Simulation summary

When an inhibitor layer of (diethylamino)trimethylsilane (bound by SiMe3(NEt2) → SiC7H18N* + ½ H2) on bare W(110) (1.48 nm² cell) is calculated with RPBE//r2SCAN+rVV10 (remark: r2SCAN+rVV10 missed its lab check on layers' densities and losses), the reaction energy per newly adsorbed molecule as the surface density rises from 0 to 0.7 molecules/nm² is 0.79 eV, the reaction energy per newly adsorbed molecule as the surface density rises from 0.7 to 1.3 molecules/nm² is 0.97 eV and the reaction energy per newly adsorbed molecule as the surface density rises from 1.3 to 2 molecules/nm² is 1.96 eV.
When an inhibitor layer of butanoic acid (bound by nPrCOOH + OH* → C4H7O2* + H2O) on amorphous HfO2 with 6.7 OH/nm² (cell footprint 1.19 nm²) is calculated with ωB97M-V//r2SCAN+rVV10 (remark: r2SCAN+rVV10 missed its lab check on layers' densities and losses; one patch of a glass that a learned potential made), the reaction energy per newly adsorbed molecule as the surface density rises from 5 to 5.9 molecules/nm² is 0.30 eV.
When an inhibitor layer of butanoic acid (bound by nPrCOOH + OH* → C4H7O2* + H2O) on amorphous SiO2 with 4.1 OH/nm² (cell footprint 1.45 nm²) is calculated with HSE06-D3(BJ)//r2SCAN+rVV10 (remark: r2SCAN+rVV10 missed its lab check on layers' densities and losses; one patch of a glass that a learned potential made; the slab has a lower form), the reaction energy per newly adsorbed molecule as the surface density rises from 0 to 0.7 molecules/nm² is -0.38 eV, the reaction energy per newly adsorbed molecule as the surface density rises from 0.7 to 1.4 molecules/nm² is -0.02 eV, the reaction energy per newly adsorbed molecule as the surface density rises from 1.4 to 2.1 molecules/nm² is 0.14 eV, the reaction energy per newly adsorbed molecule as the surface density rises from 2.1 to 2.8 molecules/nm² is -0.07 eV, the reaction energy per newly adsorbed molecule as the surface density rises from 2.8 to 3.4 molecules/nm² is 0.15 eV and the reaction energy per newly adsorbed molecule as the surface density rises from 3.4 to 4.1 molecules/nm² is 0.52 eV.
We ran rev-vdW-DF2 on an ordered monolayer of the amine C18H39N (R-NH2 → RNH2*, R = octadecyl) on bare Mo(110) (remark: not checked against measurements; a small difference, which magnifies errors) and found that its incremental reaction energy per added molecule (3.58 → 4.09 nm⁻², negative if exothermic) is -1.8 eV and its incremental reaction energy per added molecule (4.09 → 4.77 nm⁻², negative if exothermic) is -2.3 eV.
When an ordered monolayer of the phosphonic acid C12H27O3P (R-PO(OH)2 → RPO3* + H2, R = dodecyl) on clean copper (111) surface is calculated with BEEF-vdW on rev-vdW-DF2 geometries (remark: not checked against measurements; a small difference, which magnifies errors; at one density or more, includes a rearrangement of the surface; at one density or more, without spin, though the layer may be magnetic), the incremental reaction energy per added molecule (4.55 → 5.21 nm⁻², negative if exothermic) is 2.7 eV.
When an ordered monolayer of C6H6O (R-OH → RO* + H*, R = phenyl, H* on a surface anion) on α-Al2O3 (surface orientation (0001), no adsorbates) is calculated with rev-vdW-DF2 (remark: not checked against measurements; a small difference, which magnifies errors), the incremental reaction energy per added molecule (2.56 → 3.41 nm⁻², negative if exothermic) is -2.2 eV and the incremental reaction energy per added molecule (3.41 → 5.11 nm⁻², negative if exothermic) is -1.4 eV.
When an inhibitor layer of butyltrihydroxysilane (bound by Si(nBu)(OH)3 → SiC4H11O3* + ½ H2) on bare Ru(0001) (1.57 nm² cell) is calculated with RPBE//r2SCAN+rVV10 (remark: r2SCAN+rVV10 missed its lab check on layers' densities and losses), the reaction energy per newly adsorbed molecule as the surface density rises from 0 to 0.6 molecules/nm² is 0.15 eV, the reaction energy per newly adsorbed molecule as the surface density rises from 0.6 to 1.3 molecules/nm² is 0.51 eV, the reaction energy per newly adsorbed molecule as the surface density rises from 1.3 to 1.9 molecules/nm² is -1.25 eV, the reaction energy per newly adsorbed molecule as the surface density rises from 1.9 to 2.5 molecules/nm² is 0.06 eV, the reaction energy per newly adsorbed molecule as the surface density rises from 2.5 to 3.2 molecules/nm² is 0.35 eV and the reaction energy per newly adsorbed molecule as the surface density rises from 3.2 to 3.8 molecules/nm² is -0.30 eV.
When an ordered monolayer of the carboxylic acid C3H6O2 (R-COOH → RCOO* + H*, R = ethyl, H* on a surface anion) on adsorbate-free monoclinic WO3(001) surface is calculated with optB88-vdW on rev-vdW-DF2 geometries (remark: not checked against measurements; a small difference, which magnifies errors; at one density or more, protons moved, so the layer isn't quite the equation's product), the incremental reaction energy per added molecule (1.84 → 3.69 nm⁻², negative if exothermic) is -1.6 eV.
We ran optB88-vdW//r2SCAN+rVV10 on an inhibitor layer of butylphosphonic acid (bound by BuPO3H2 → PC4H10O3* + ½ H2) on pristine Co(0001) (cell footprint 1.47 nm²) (remark: r2SCAN+rVV10 missed its lab check on layers' densities and losses) and found that its reaction energy per newly adsorbed molecule as the surface density rises from 4.1 to 4.8 molecules/nm² is -1.99 eV, its reaction energy per newly adsorbed molecule as the surface density rises from 4.8 to 5.4 molecules/nm² is -1.91 eV and its reaction energy per newly adsorbed molecule as the surface density rises from 5.4 to 6.1 molecules/nm² is 2.10 eV.
We ran RPBE//r2SCAN+rVV10 on an inhibitor layer of 1,2,4-triazole (bound by triazole → C2H2N3* + ½ H2) on TiN(100) (clean surface) (cell footprint 1.78 nm²) (remark: r2SCAN+rVV10 missed its lab check on layers' densities and losses) and found that its reaction energy per newly adsorbed molecule as the surface density rises from 0 to 0.6 molecules/nm² is -1.08 eV, its reaction energy per newly adsorbed molecule as the surface density rises from 0.6 to 1.1 molecules/nm² is -1.04 eV, its reaction energy per newly adsorbed molecule as the surface density rises from 1.1 to 1.7 molecules/nm² is -0.70 eV, its reaction energy per newly adsorbed molecule as the surface density rises from 1.7 to 2.2 molecules/nm² is -1.09 eV, its reaction energy per newly adsorbed molecule as the surface density rises from 2.2 to 3.4 molecules/nm² is -0.74 eV and its reaction energy per newly adsorbed molecule as the surface density rises from 3.4 to 3.9 molecules/nm² is -0.69 eV.